Simulation summary

Calculations on holes in Cu2Ga2SeS3 in C2 with r2SCAN with spin–orbit coupling (remark: The undoped crystal's own electrons and holes change the coefficient by 10 μV/K or more up to 10¹⁸ per cm³ at 900 K, and the second set's often at heavier doping and lower temperature too. Those values hang on the gap, and on giving electrons and holes the same relaxation time. r2SCAN usually makes a gap too narrow. HSE06 gives these bands a gap of 1.93 eV) yield a Seebeck coefficient at room temperature and a carrier concentration of 1e+18 cm⁻³ of 497 μV/K, a Seebeck coefficient at room temperature and a carrier concentration of 1e+19 cm⁻³ of 306 μV/K, a Seebeck coefficient at room temperature and a carrier concentration of 1e+20 cm⁻³ of 155 μV/K and a Seebeck coefficient at room temperature and a carrier concentration of 1e+21 cm⁻³ of 75 μV/K.
With r2SCAN with spin–orbit coupling, we obtain for n-type conduction in TaO$_2$F in Imma a Seebeck coefficient at room temperature and a carrier concentration of 1e+18 cm⁻³ of -467 μV/K, a Seebeck coefficient at room temperature and a carrier concentration of 1e+19 cm⁻³ of -276 μV/K, a Seebeck coefficient at room temperature and a carrier concentration of 1e+20 cm⁻³ of -133 μV/K and a Seebeck coefficient at room temperature and a carrier concentration of 1e+21 cm⁻³ of -61 μV/K.
With HSE06 with spin–orbit coupling, we obtain for hole carriers in InTeS in P2$_1$/c a Seebeck coefficient at room temperature and a carrier concentration of 1e+18 cm⁻³ of 613 μV/K, a Seebeck coefficient at room temperature and a carrier concentration of 1e+19 cm⁻³ of 415 μV/K, a Seebeck coefficient at room temperature and a carrier concentration of 1e+20 cm⁻³ of 222 μV/K and a Seebeck coefficient at room temperature and a carrier concentration of 1e+21 cm⁻³ of 53 μV/K.
Calculations on holes in AlSiTe in R-3m with HSE06 with spin–orbit coupling yield a Seebeck coefficient at room temperature and a carrier concentration of 1e+18 cm⁻³ of 402 μV/K, a Seebeck coefficient at room temperature and a carrier concentration of 1e+19 cm⁻³ of 212 μV/K and a Seebeck coefficient at room temperature and a carrier concentration of 1e+20 cm⁻³ of 69 μV/K.
Calculations on hole carriers in Rb$_2$LiPO$_4$ in Cmc2$_1$ with r2SCAN with spin–orbit coupling (remark: The holes are so heavy that they may hop rather than move in bands, which the calculation assumes) yield a Seebeck coefficient at room temperature and a carrier concentration of 1e+18 cm⁻³ of 752 μV/K, a Seebeck coefficient at room temperature and a carrier concentration of 1e+19 cm⁻³ of 554 μV/K, a Seebeck coefficient at room temperature and a carrier concentration of 1e+20 cm⁻³ of 356 μV/K and a Seebeck coefficient at room temperature and a carrier concentration of 1e+21 cm⁻³ of 162 μV/K.
With r2SCAN with spin–orbit coupling, we obtain for n-type conduction in NaAlF$_4$ in Cmcm a Seebeck coefficient at room temperature and a carrier concentration of 1e+18 cm⁻³ of -424 μV/K, a Seebeck coefficient at room temperature and a carrier concentration of 1e+19 cm⁻³ of -231 μV/K and a Seebeck coefficient at room temperature and a carrier concentration of 1e+20 cm⁻³ of -78 μV/K.
Calculations on hole carriers in santite (KB$_5$O$_6$(OH)$_4$·2H$_2$O) with HSE06 with spin–orbit coupling (remark: The holes are so heavy that they may hop rather than move in bands, which the calculation assumes) yield a Seebeck coefficient at room temperature and a carrier concentration of 1e+18 cm⁻³ of 710 μV/K, a Seebeck coefficient at room temperature and a carrier concentration of 1e+19 cm⁻³ of 512 μV/K, a Seebeck coefficient at room temperature and a carrier concentration of 1e+20 cm⁻³ of 315 μV/K and a Seebeck coefficient at room temperature and a carrier concentration of 1e+21 cm⁻³ of 123 μV/K.
With HSE06 with spin–orbit coupling, we obtain for n-type conduction in Ba$_4$Zr$_3$TiO$_{12}$ in P4/mmm a Seebeck coefficient at room temperature and a carrier concentration of 1e+18 cm⁻³ of -469 μV/K, a Seebeck coefficient at room temperature and a carrier concentration of 1e+19 cm⁻³ of -271 μV/K and a Seebeck coefficient at room temperature and a carrier concentration of 1e+20 cm⁻³ of -86 μV/K.
With HSE06 with spin–orbit coupling, we obtain for holes in PtP2S6 in C2 a Seebeck coefficient at room temperature and a carrier concentration of 1e+18 cm⁻³ of 542 μV/K, a Seebeck coefficient at room temperature and a carrier concentration of 1e+19 cm⁻³ of 346 μV/K, a Seebeck coefficient at room temperature and a carrier concentration of 1e+20 cm⁻³ of 173 μV/K and a Seebeck coefficient at room temperature and a carrier concentration of 1e+21 cm⁻³ of 73 μV/K.
Calculations on hole carriers in Mg$_4$V$_2$O$_9$ in P$\bar{3}$c1 with HSE06 with spin–orbit coupling yield a Seebeck coefficient at room temperature and a carrier concentration of 1e+18 cm⁻³ of 670 μV/K, a Seebeck coefficient at room temperature and a carrier concentration of 1e+19 cm⁻³ of 473 μV/K, a Seebeck coefficient at room temperature and a carrier concentration of 1e+20 cm⁻³ of 282 μV/K and a Seebeck coefficient at room temperature and a carrier concentration of 1e+21 cm⁻³ of 117 μV/K.
With r2SCAN with spin–orbit coupling, we obtain for n-type conduction in K$_2$AuBi in Cmcm (remark: The undoped crystal's own electrons and holes change the coefficient by 10 μV/K or more up to 10¹⁸ per cm³ at 900 K, and the second set's often at heavier doping and lower temperature too. Those values hang on the gap, and on giving electrons and holes the same relaxation time. r2SCAN usually makes a gap too narrow. HSE06 gives these bands a gap of 1.28 eV) a Seebeck coefficient at room temperature and a carrier concentration of 1e+18 cm⁻³ of -414 μV/K, a Seebeck coefficient at room temperature and a carrier concentration of 1e+19 cm⁻³ of -223 μV/K, a Seebeck coefficient at room temperature and a carrier concentration of 1e+20 cm⁻³ of -78 μV/K and a Seebeck coefficient at room temperature and a carrier concentration of 1e+21 cm⁻³ of -42 μV/K.
Calculations on hole carriers in LiBa$_2$GaS$_4$ in P2$_1$/m with r2SCAN with spin–orbit coupling yield a Seebeck coefficient at room temperature and a carrier concentration of 1e+18 cm⁻³ of 546 μV/K, a Seebeck coefficient at room temperature and a carrier concentration of 1e+19 cm⁻³ of 350 μV/K, a Seebeck coefficient at room temperature and a carrier concentration of 1e+20 cm⁻³ of 168 μV/K and a Seebeck coefficient at room temperature and a carrier concentration of 1e+21 cm⁻³ of 38 μV/K.
With HSE06 with spin–orbit coupling, we obtain for n-type conduction in AlPO$_4$ in I$\bar{4}$ a Seebeck coefficient at room temperature and a carrier concentration of 1e+18 cm⁻³ of -419 μV/K, a Seebeck coefficient at room temperature and a carrier concentration of 1e+19 cm⁻³ of -227 μV/K and a Seebeck coefficient at room temperature and a carrier concentration of 1e+20 cm⁻³ of -76 μV/K.
With r2SCAN with spin–orbit coupling, we obtain for electrons in LaAsS in Pnma (remark: The undoped crystal's own electrons and holes change the coefficient by 10 μV/K or more up to 10¹⁸ per cm³ at 300 K, up to 10¹⁹ at 600 K and up to 10²⁰ at 900 K, and the second set's often at heavier doping and lower temperature too. Those values hang on the gap, and on giving electrons and holes the same relaxation time. r2SCAN usually makes a gap too narrow. HSE06 gives these bands a gap of 0.11 eV) a Seebeck coefficient at room temperature and a carrier concentration of 1e+18 cm⁻³ of -119 μV/K, a Seebeck coefficient at room temperature and a carrier concentration of 1e+19 cm⁻³ of -153 μV/K and a Seebeck coefficient at room temperature and a carrier concentration of 1e+20 cm⁻³ of -41 μV/K.
With r2SCAN with spin–orbit coupling, we obtain for hole carriers in Dy$_2$NiAs$_2$ in P6$_3$/mmc (remark: The undoped crystal's own electrons and holes change the coefficient by 10 μV/K or more up to 10²¹ per cm³ at 300 K, up to 10²¹ at 600 K and up to 10²¹ at 900 K, and the second set's often at heavier doping and lower temperature too. Those values, of which some even have their sign reversed, hang on the overlap, and on giving electrons and holes the same relaxation time. r2SCAN can close a real gap. In the DFT code and without spin-orbit coupling, HSE06 gives these bands no gap) a Seebeck coefficient at room temperature and a carrier concentration of 1e+18 cm⁻³ of -8 μV/K, a Seebeck coefficient at room temperature and a carrier concentration of 1e+19 cm⁻³ of -8 μV/K, a Seebeck coefficient at room temperature and a carrier concentration of 1e+20 cm⁻³ of -7 μV/K and a Seebeck coefficient at room temperature and a carrier concentration of 1e+21 cm⁻³ of 0 μV/K.
With HSE06 with spin–orbit coupling, we obtain for n-type conduction in Na$_2$TeO$_3$ in P2$_1$/c a Seebeck coefficient at room temperature and a carrier concentration of 1e+18 cm⁻³ of -580 μV/K, a Seebeck coefficient at room temperature and a carrier concentration of 1e+19 cm⁻³ of -383 μV/K, a Seebeck coefficient at room temperature and a carrier concentration of 1e+20 cm⁻³ of -193 μV/K and a Seebeck coefficient at room temperature and a carrier concentration of 1e+21 cm⁻³ of -56 μV/K.